HSE06, as a correction to r2SCAN+rVV10 gives an Al5Si4C4N5(11-20) slab in P3m1, trigonal an E_vac − E_VBM (HSE06) of 4.83 eV and a depth of the HSE06 conduction band minimum below the vacuum level of 3.47 eV.

HSE06, with the vacuum from r2SCAN+rVV10 gives an alpha-VO5S(001) slab an E_vac − E_VBM (HSE06) of 9.12 eV and a HSE06 electron affinity of the most stable surface of 5.38 eV.

HSE06, as a correction to r2SCAN+rVV10 predicts that an InNHBr(010) slab in Pmn2_1, orthorhombic (against: water) has an E_vac − E_VBM (HSE06) of 7.17 eV and a depth of the HSE06 conduction band minimum below the vacuum level of 4.55 eV.

HSE06, as a correction to r2SCAN+rVV10 gives the (001) surface of GaVI2Br in Pnma an E_vac − E_VBM (HSE06) of 5.53 eV and a depth of the HSE06 conduction band minimum below the vacuum level of 3.06 eV.